Simulation summary

vacuum-separated ZrO₂ (111) slab containing 6 cation planes and constructed from the non-centrosymmetric orthorhombic structure (space group Pca2_1), polar axis [001], 1×2 slab with 2 OH⁻ added to the positively poled face and 2 H⁺ to the negatively poled face, 2 Zr replaced by Y and 1 O removed per 92 Å² cell, Y in the outermost cation layer of the negatively poled face by PBEsol on r2SCAN+rVV10 geometries (remark: not checked against measurements; includes a lasting rearrangement of the host; sensitive to the arrangement of H) -> vacuum-level step change ΔΔE_vac (doped minus undoped, positive minus negative side of the polarisation) 0.39 eV